DFT results

Compound & Symmetry & Case & Theory & Remark & Result \\
\hline
PdCrSb2 & P-3m1 & - & PBEsol & - & cell parameter a 4.088 Å; length of lattice vector c 5.518 Å; density ρ 8.359 g/cm³; mean nearest-neighbour distance 2.727 Å; minimum distance between any two atoms 2.721 Å \\
HfZrN2 & P4/nmm & neutral Hf on the Zr site, 32-atom supercell, referenced to the pure elements & PET-OMAD-S (machine-learned potential) & - & E_f 0.06 eV \\
V4GaS8 & F-43m & (001) surface plane, 9.8 Å thick film & PBE & - & surface formation energy 0.27 J m-2 \\
Ga4AlB3N4As4 & P3m1 & - & WC & doubtful: it includes the strain energy of another functional's geometry & alloy formation enthalpy from the P3m1 parent compounds GaAlNAs and GaBNAs 46.45 meV atom⁻¹ \\